We ran r²SCAN on a (001)-oriented SnPt2Cs surface (Pmmn, No. 59) and found that its workfunction is 1.9 eV.